double perovskite In2MnNiO6 (0 1 0) surface, 8.0 Å thick / HSEsol / largest local magnetic moment (spin contribution) 2.817 μB
ferric oxide (Fe2O3) [R-3c], Al_Fe defect, 1 out of 16 / HSE06 / total spin magnetic moment of the cell 43 μB / largest local magnetic moment (spin contribution) 4.140 μB